DFT results

According to HSE06 on r²SCAN+rVV10 geometries, a freestanding (010)-oriented monoclinic ZrO2 (P21/c) thin film with a thickness of 6 cation layers (HF coverage of 2 per 27 Å² on each side) (remark: this method missed its lab check; sensitive to the arrangement of H; the k-mesh can miss a band edge) has an IP (bulk VBM, average of both sides) of 8.38 eV. According to one-shot HSE06 on r²SCAN+rVV10 orbitals and geometries, an unsupported 5-cation-layer HfO2 (101) slab cleaved from the tetragonal P42/nmc phase (clean surfaces, biaxial strain ε = -3%, indices of the 3.6 × 3.6 × 5.2 Å bulk cell) (remark: not checked against measurements; the k-mesh can miss a band edge) has an ionization energy averaged over both surfaces of 8.24 eV, an electron affinity χ (two-surface average) of 2.16 eV and a calculated bandgap energy (counting any surface states) of 6.08 eV.